Simulation summary

- CGe$_{2}$Mn$_{6}$N (P-4m2): r2SCAN ρλ product along the least favorable axis 18.5 ×10⁻¹⁶ Ω m²